zinc-blende SiGe (F-43m), (110) surface, 5.9 Å film, hydrogen-capped by PBE -> surface formation energy with respect to the bulk and H₂ molecules 0.229 J/m^2
(001)-oriented diamond-cubic germanium surface (Fd-3m), 5.8 Å film, hydrogen-capped by rSCAN (remark: doubtful: it includes the strain energy of another functional's geometry) -> surface formation energy with respect to the bulk and H₂ molecules 0.557 J/m^2
3C-SiC (F-43m), (110) surface, 4.7 Å film, hydrogen-capped by PBE -> surface formation energy with respect to the bulk and H₂ molecules -0.083 J/m^2
diamond cubic Si (Fd-3m), (001) surface, 10.9 Å film, hydrogen-capped by LDA -> surface formation energy with respect to the bulk and H₂ molecules 0.167 J/m^2
lonsdaleite (carbon), (10-10) slab, 13.1 Å film, hydrogen-capped by PBE -> surface formation energy with respect to the bulk and H₂ molecules -0.734 J/m^2
(11-20)-oriented GeSiSn₂ surface (R3m), 4.2 Å film, hydrogen-capped by MACE-MPA-0 (machine-learned potential) -> surface formation energy with respect to the bulk and H₂ molecules 0.143 J/m^2
(100)-oriented Ge₃Si₂Sn surface (I-4m2), 4.1 Å film, hydrogen-capped by PET-OMat-S (machine-learned potential) -> surface formation energy with respect to the bulk and H₂ molecules 0.186 J/m^2
(10-10)-oriented GeSn surface (P-3m1), 7.6 Å film, hydrogen-capped by PET-MAD-S 1.6 (machine-learned potential) -> surface formation energy with respect to the bulk and H₂ molecules 0.322 J/m^2
(10-10)-oriented Ge₃Sn surface (P-3m1), 14.4 Å film, hydrogen-capped by r2SCAN -> surface formation energy with respect to the bulk and H₂ molecules 0.277 J/m^2
(010)-oriented GeSi₃ surface (Pmc2₁), 6.7 Å film, hydrogen-capped by PET-OMAD-S (machine-learned potential) -> surface formation energy with respect to the bulk and H₂ molecules 0.201 J/m^2